{"compound": "gallium arsenide", "space_group": "F-43m, #216", "system": "interstitial Ni at the Ga core of the 60° perfect dislocation, Burgers vector 1/2⟨110⟩, line along ⟨110⟩, glide plane (111), core structure: glide set, with a 5/7 ring and a single period, one defect per 16.0 Å of line", "method": "dielectric-dependent r2SCAN hybrid on r2SCAN geometries", "remark": "the same calculation in r2SCAN missed its lab check in Si", "defect–dislocation interaction energy at defect charge q = 0, with attraction counted as positive [eV]": 0.78}
{"compound": "silicon carbide", "space_group": "F-43m, #216", "system": "Si-site V in the core of the 30° Si-core Shockley partial, Burgers vector 1/6⟨112⟩, line along ⟨110⟩, glide plane (111), core structure: glide set, with its core atoms paired along the line, one defect per 12.3 Å of line", "method": "r2SCAN", "remark": "this method missed its lab check in Si", "defect–dislocation interaction energy, attraction counted as positive, Fermi energy 0.49 eV above the valence band edge [eV]": 0.46, "defect–dislocation interaction energy, attraction counted as positive, Fermi energy 1.72 eV above the valence band edge [eV]": 0.66}
{"compound": "aluminum arsenide", "space_group": "F-43m, #216", "system": "Al-site Mg in the core of the 30° Al-core Shockley partial, Burgers vector 1/6⟨112⟩, line along ⟨110⟩, glide plane (111), core structure: glide set, with its core atoms paired along the line, one defect per 16.1 Å of line", "method": "HSE06 on r2SCAN geometries", "remark": "the same calculation in r2SCAN missed its lab check in Si; includes the potential of a charged line, which depends on the cell", "defect–dislocation interaction energy, attraction counted as positive, Fermi energy 0.86 eV above the valence band edge [eV]": 1.04, "defect–dislocation interaction energy, attraction counted as positive, Fermi energy 1.83 eV above the valence band edge [eV]": 0.16}
{"compound": "gallium phosphide", "space_group": "F-43m, #216", "system": "Ni interstitial at the Ga-core Lomer dislocation, Burgers vector 1/2⟨110⟩, line along ⟨110⟩, glide plane (001), core structure: 5/7 ring, one defect per 15.4 Å of line", "method": "r2SCAN", "remark": "this method missed its lab check in Si; includes the potential of a charged line, which depends on the cell; the crystal between the cell's cores is strongly sheared", "defect–dislocation interaction energy at EF = Eg/2 above the VBM, attraction counted as positive, charge +1 at the core and 0 in bulk [eV]": 0.21, "defect–dislocation interaction energy at defect charge q = +1, with attraction counted as positive [eV]": 0.92}
{"compound": "boron arsenide", "space_group": "F-43m, #216", "system": "O_As at the B core of the 30° Shockley partial dislocation, Burgers vector 1/6⟨112⟩, line along ⟨110⟩, glide plane (111), core structure: glide set, with its core atoms paired along the line, one defect per 13.5 Å of line", "method": "HSE06 on r2SCAN geometries", "remark": "the same calculation in r2SCAN missed its lab check in Si; an electronic state is unsure", "defect–dislocation interaction energy, attraction counted as positive, Fermi energy 0.12 eV above the valence band edge [eV]": 1.86, "defect–dislocation interaction energy, attraction counted as positive, Fermi energy 1.16 eV above the valence band edge [eV]": 1.70}
{"compound": "GaN", "space_group": "P63mc", "system": "Fe on Ga's site at the perfect basal screw dislocation, Burgers vector 1/3⟨11-20⟩, line along ⟨11-20⟩, core structure: shuffle set, in the middle of a six-membered ring, one defect per 12.7 Å of line", "method": "dielectric-dependent r2SCAN hybrid on r2SCAN geometries", "remark": "the same calculation in r2SCAN missed its lab check in Si", "defect–dislocation interaction energy at defect charge q = 0, with attraction counted as positive [eV]": 0.41}
{"compound": "indium phosphide", "space_group": "F-43m, #216", "system": "interstitial H at the In core of the 60° perfect dislocation, Burgers vector 1/2⟨110⟩, line along ⟨110⟩, glide plane (111), core structure: glide set, with a 5/7 ring and a single period, one defect per 16.7 Å of line", "method": "r2SCAN", "remark": "this method missed its lab check in Si; includes the potential of a charged line, which depends on the cell", "defect–dislocation interaction energy, attraction counted as positive, Fermi energy 0.22 eV above the valence band edge [eV]": 0.48, "defect–dislocation interaction energy, attraction counted as positive, Fermi energy 0.89 eV above the valence band edge [eV]": 1.12}
{"compound": "gallium antimonide", "space_group": "F-43m, #216", "system": "Be_i at the Ga-terminated core of the 30° Shockley partial, Burgers vector 1/6⟨112⟩, line along ⟨110⟩, glide plane (111), core structure: glide set, with its core atoms paired along the line, one defect per 17.3 Å of line", "method": "r2SCAN", "remark": "this method missed its lab check in Si", "defect–dislocation interaction energy, attraction counted as positive, Fermi energy 0.09 eV above the valence band edge [eV]": 0.75, "defect–dislocation interaction energy, attraction counted as positive, Fermi energy 0.36 eV above the valence band edge [eV]": 0.75}
{"compound": "Al", "space_group": "Fm-3m", "system": "interstitial O at the 1/2⟨110⟩ 60° dislocation, Burgers vector 1/2⟨110⟩, line along ⟨110⟩, glide plane (111), one defect per 8.5 Å of line", "method": "PBEsol", "remark": "the same calculation in r2SCAN missed its lab check", "dislocation binding energy Eb (Eb > 0 means attraction) [eV]": 0.14}
{"compound": "aluminum nitride", "space_group": "P63mc, #186", "system": "Si_Al at the perfect basal screw dislocation, Burgers vector 1/3⟨11-20⟩, line along ⟨11-20⟩, core structure: shuffle set, in the middle of a six-membered ring, one defect per 12.4 Å of line", "method": "r2SCAN", "remark": "this method missed its lab check in Si", "defect–dislocation interaction energy at defect charge q = +1, with attraction counted as positive [eV]": 0.13}
{"compound": "silver", "space_group": "Fm-3m, #225", "system": "substitutional S on the Ag site at the 1/2⟨110⟩ edge dislocation, b = 1/2⟨110⟩, ξ ∥ ⟨112⟩, (111) glide plane, defect repeated periodically every 9.9 Å along the line", "method": "r2SCAN on PBEsol geometries", "remark": "this method missed its lab check", "dislocation binding energy Eb (Eb > 0 means attraction) [eV]": 0.19}
{"compound": "cadmium telluride", "space_group": "F-43m, #216", "system": "N_Te at the Cd core of the 30° Shockley partial dislocation, Burgers vector 1/6⟨112⟩, line along ⟨110⟩, glide plane (111), core structure: glide set, unreconstructed, one defect per 18.5 Å of line", "method": "dielectric-dependent r2SCAN hybrid on r2SCAN geometries", "remark": "the same calculation in r2SCAN missed its lab check in Si; includes the potential of a charged line, which depends on the cell", "defect–dislocation interaction energy at defect charge q = -1, with attraction counted as positive [eV]": 0.74}
{"compound": "Pt", "space_group": "Fm-3m", "system": "Zr on Pt's site at the 1/2⟨110⟩ 60° dislocation, Burgers vector 1/2⟨110⟩, line along ⟨110⟩, glide plane (111), one defect per 8.3 Å of line", "method": "PBEsol", "remark": "the same calculation in r2SCAN missed its lab check in other metals", "dislocation binding energy Eb (Eb > 0 means attraction) [eV]": 0.28}
{"compound": "niobium", "space_group": "Im-3m, #229", "system": "Y_Nb at the 1/2⟨111⟩ screw dislocation, Burgers vector b = 1/2⟨111⟩, ξ = ⟨111⟩, linear defect density of 1 per 8.5 Å", "method": "r2SCAN on PBEsol geometries", "remark": "this method missed its lab check in other metals", "dislocation binding energy Eb (Eb > 0 means attraction) [eV]": 0.37}
{"compound": "germanium", "space_group": "Fd-3m, #227", "system": "Ge-site Te impurity at the 30-degree Shockley partial dislocation, Burgers vector 1/6⟨112⟩, line along ⟨110⟩, glide plane (111), core structure: glide set, with its core atoms paired along the line, one defect per 16.1 Å of line", "method": "r2SCAN", "remark": "this method missed its lab check in Si", "defect–dislocation interaction energy, attraction counted as positive, Fermi energy 0.09 eV above the valence band edge [eV]": 0.57, "defect–dislocation interaction energy, attraction counted as positive, Fermi energy 0.23 eV above the valence band edge [eV]": 0.85}
{"compound": "BN", "space_group": "F-43m", "system": "N vacancy at the perfect screw dislocation, Burgers vector 1/2⟨110⟩, line along ⟨110⟩, lowest core structure found, one defect per 10.2 Å of line", "method": "HSE06 on r2SCAN geometries", "remark": "the same calculation in r2SCAN missed its lab check in Si", "defect–dislocation interaction energy, attraction counted as positive, Fermi energy 1.71 eV above the valence band edge [eV]": 2.08, "defect–dislocation interaction energy, attraction counted as positive, Fermi energy 4.51 eV above the valence band edge [eV]": 4.23}
{"compound": "titanium", "space_group": "P63/mmc, #194", "system": "C interstitial at a prismatic ⟨a⟩ edge dislocation, 1/3⟨11-20⟩(1-100) slip system, line direction ξ = [0001], 1 defect per 9.2 Å of line length", "method": "RPBE on PBEsol geometries", "remark": "the same calculation in r2SCAN missed its lab check in other metals", "dislocation binding energy Eb (Eb > 0 means attraction) [eV]": 0.15}
{"compound": "zinc selenide", "space_group": "F-43m, #216", "system": "In_Zn at the Se core of the 30° Shockley partial dislocation, Burgers vector 1/6⟨112⟩, line direction ⟨110⟩, glide plane (111), lowest-energy core found, one defect per 16.0 Å of line", "method": "HSE06 on r2SCAN geometries", "remark": "the same calculation in r2SCAN missed its lab check in Si; includes the potential of a charged line, which depends on the cell", "defect–dislocation interaction energy, attraction counted as positive, Fermi energy 1.03 eV above the valence band edge [eV]": 0.89, "defect–dislocation interaction energy, attraction counted as positive, Fermi energy 2.31 eV above the valence band edge [eV]": 0.89}
{"compound": "silicon", "space_group": "Fd-3m, #227", "system": "Si-site W impurity at the 90-degree Shockley partial dislocation, Burgers vector 1/6⟨112⟩, line along ⟨110⟩, glide plane (111), core structure: glide set, with the single-period reconstruction, one defect per 15.4 Å of line", "method": "HSE06 on r2SCAN geometries", "remark": "the same calculation in r2SCAN missed its lab check; the clean core has a lower form, which was corrected for", "defect–dislocation interaction energy at defect charge q = 0, with attraction counted as positive [eV]": 1.22, "defect–dislocation interaction energy at defect charge q = -1, with attraction counted as positive [eV]": 1.69}
{"compound": "ZnO", "space_group": "P63mc", "system": "Sn on Zn's site at the threading mixed (a+c) dislocation, Burgers vector 1/3⟨11-23⟩, line along [0001], glide plane (1-100), lowest core structure found, one defect per 10.4 Å of line", "method": "dielectric-dependent r2SCAN hybrid on r2SCAN geometries", "remark": "the same calculation in r2SCAN missed its lab check in Si; may not be converged with the cell's size", "defect–dislocation interaction energy at defect charge q = +2, with attraction counted as positive [eV]": 1.27}
{"compound": "Ru", "space_group": "P63/mmc", "system": "Pd on Ru's site at the basal ⟨a⟩ edge dislocation, Burgers vector 1/3⟨11-20⟩, line along ⟨1-100⟩, glide plane (0001), one defect per 9.3 Å of line", "method": "r2SCAN on PBEsol geometries", "remark": "this method missed its lab check in other metals", "dislocation binding energy Eb (Eb > 0 means attraction) [eV]": 0.88}
{"compound": "zinc sulfide", "space_group": "F-43m, #216", "system": "Zn-site S in the core of the 30° Zn-core Shockley partial, Burgers vector 1/6⟨112⟩, line along ⟨110⟩, glide plane (111), core structure: glide set, unreconstructed, one defect per 15.2 Å of line", "method": "r2SCAN", "remark": "this method missed its lab check in Si; includes the potential of a charged line, which depends on the cell", "defect–dislocation interaction energy at EF = Eg/2 above the VBM, attraction counted as positive, charge -2 at the core and 0 in bulk [eV]": 2.71, "defect–dislocation interaction energy at defect charge q = -1, with attraction counted as positive [eV]": 2.37, "defect–dislocation interaction energy at defect charge q = -2, with attraction counted as positive [eV]": 3.32}
{"compound": "tantalum", "space_group": "Im-3m, #229", "system": "Ta-site Si impurity at the mixed dislocation (b = 1/2⟨111⟩, character angle 71°), b = 1/2⟨111⟩, ξ ∥ ⟨111⟩, (110) glide plane, defect repeated periodically every 8.5 Å along the line", "method": "r2SCAN on PBEsol geometries", "remark": "this method missed its lab check", "dislocation binding energy Eb (Eb > 0 means attraction) [eV]": 1.22}
{"compound": "gold", "space_group": "Fm-3m, #225", "system": "H on an interstitial site at the 90° (edge) 1/2⟨110⟩ dislocation, b = 1/2⟨110⟩, ξ ∥ ⟨112⟩, (111) glide plane, defect repeated periodically every 10.0 Å along the line", "method": "r2SCAN on PBEsol geometries", "remark": "this method missed its lab check in other metals", "dislocation binding energy Eb (Eb > 0 means attraction) [eV]": 0.16}